Computed values

With r2SCAN, we obtain for the (0 1 0) face of AlIn<sub>2</sub>Sb<sub>3</sub> (Cmc2<sub>1</sub>, No. 36) (d<sub>slab</sub> = 9.1 Å) (remark: doubtful: it includes the strain energy of another functional's geometry) a surface energy of 0.29 J/m². With r2SCAN, we obtain for the (0 0 1) face of InPt<sub>4</sub> (Imma, No. 74) (d<sub>slab</sub> = 13.9 Å) a surface energy of 1.72 J/m². Calculations on the (0 0 1) face of Sn<sub>5</sub>AuP<sub>4</sub> (I4/mmm, No. 139) (d<sub>slab</sub> = 13.8 Å) with PET-OMat-S (machine-learned potential) yield a surface energy of 0.23 J/m². Calculations on the (1 0 1) face of CuAuPd<sub>4</sub> (P4/mmm, No. 123) (d<sub>slab</sub> = 10.7 Å) with PET-OMat-S (machine-learned potential) yield a surface energy of 1.44 J/m². With r2SCAN, we obtain for the (11-20) surface of SrCuSb (P63/mmc) (4.5 Å film) a surface energy of 0.79 J/m². Calculations on the (100) surface of YInSe3 (P21/m) (7.0 Å film) with MACE-MPA-0 (machine-learned potential) yield a surface energy of 0.16 J/m². With PET-MAD-S 1.6 (machine-learned potential), we obtain for the (1 0 0) face of Zn<sub>2</sub>CuAg (I-4m2, No. 119) (d<sub>slab</sub> = 3.7 Å) a surface energy of 1.18 J/m². With PET-OMat-S (machine-learned potential), we obtain for the (1 0 0) face of NiFe<sub>2</sub>B (Pnma, No. 62) (d<sub>slab</sub> = 7.9 Å) a surface energy of 3.00 J/m². Calculations on the (1 0 1) face of Ca<sub>3</sub>Al<sub>2</sub>O<sub>6</sub> (tricalcium aluminate) (I4/mmm, No. 139) (d<sub>slab</sub> = 7.2 Å) with rigid-ion Morse (force field) yield a surface energy of 1.16 J/m². With HSE06, we obtain for the (100) surface of Ga5As2Sb3 (I-4m2) (4.2 Å film) a surface energy of 0.44 J/m². With r²SCAN+D3(BJ), we obtain for the (11-20) face of CuBa<sub>2</sub>LiP<sub>2</sub> (P-6m2, No. 187) (d<sub>slab</sub> = 10.7 Å) a surface energy of 0.92 J/m². Calculations on the (1 0 0) face of Pb<sub>2</sub>AgClBr<sub>4</sub> (C2/m, No. 12) (d<sub>slab</sub> = 17.8 Å) with PBEsol+D3(BJ) (remark: doubtful: it includes the strain energy of another functional's geometry) yield a surface energy of 0.65 J/m².